At the HSE06 on r²SCAN geometries level, an O atom (bonded to 2 Ga and 2 Zn; 3.75 Å from the defect) at interstitial H (charge +1; as a hydroxyl; nearest metals In at 2.5 Å, In at 2.7 Å, In at 2.7 Å, Zn at 2.7 Å and Ga at 2.7 Å) in a-InGaZnO<sub>4</sub> (cooling rate 3 K/ps) (remark: such values missed their lab check; a learned potential made the glass) shows a ¹⁷O NMR quadrupolar coupling parameter C_Q of -3.21 MHz.